With r²SCAN+rVV10, we obtain for Pm-3m ScPd3(100)/I-42m Cu2CdGeTe4(001) a shortest nearest-neighbour distance across the interface of 2.59 angstrom and a dipole potential step across the interface of -0.53 eV. With r²SCAN+rVV10, we obtain for Im-3m Mo(110)/Fm-3m HfO2(111) (remark: this method failed a lab check: work of separation) an interface separation energy of 1.63 J m⁻². With r²SCAN with hybrid band edges, we obtain for a-In0.6La0.4O1.5 in contact with GaN (remark: a learned potential made the glass; this method failed a lab check: barrier for electrons) an electron tunneling barrier of -0.607 eV. Calculations on crystalline IrRh in contact with a-ZrO2, with 4.5 O/nm² at the interface with r²SCAN with HSE06 band edges (remark: a learned potential made the glass; doubtful) yield a hole Schottky barrier of 2.517 eV. With r²SCAN+rVV10 with HSE06 band edges, we obtain for Fd-3m Lu2Ti2O7(110) on Fm-3m HfO2(110) a valence band offset Ev(Lu2Ti2O7) − Ev(HfO2) of -0.78 eV and a conduction band offset Ec(Lu2Ti2O7) − Ec(HfO2) of -1.94 eV. With r²SCAN+rVV10, we obtain for Ccce AuSn4(001)/P6/mmm TaB2(10-12) an interface separation energy of 2.53 J m⁻², a shortest nearest-neighbour distance across the interface of 2.85 angstrom and a ΔΦ (AuSn4 relative to TaB2) of 0.08 eV. Calculations on the interface of Hg0.1875Mg0.8125S with Zn0.3125Cd0.6875S, pseudomorphic on GaAs(001) with HSE06 + SOC yield a conduction band offset Ec(Zn0.3125Cd0.6875S) − Ec(Hg0.1875Mg0.8125S) of -0.365 eV, a valence band offset Ev(Hg0.1875Mg0.8125S) − Ev(Zn0.3125Cd0.6875S) of -0.477 eV, a calculated Eg(Hg0.1875Mg0.8125S) of 3.195 eV and a calculated Eg(Zn0.3125Cd0.6875S) of 2.353 eV. With r²SCAN+rVV10, we obtain for Bi(0001)/WSi-terminated W5Si3(110) a work of interfacial separation per unit area of 1.96 J m⁻², a θc of 0 ° and an equilibrium interface separation deq of 1.85 angstrom.